First-principles data

YNiBi2 (space group P4/nmm) by r2SCAN -> Bi 6p electron count per atom (filled states) 3.5, occupied Bi 6p band centre relative to E$_{F}$ -3.11 eV
K$_{4}$Na$_{2}$BiP (space group P$\bar{6}$m2) by r2SCAN+rVV10 -> mean net atomic charge of K from Bader analysis 0.70 e, mean net atomic charge of Na from Bader analysis 0.75 e, mean net atomic charge of Bi from Bader analysis -2.12 e, mean net atomic charge of P from Bader analysis -2.18 e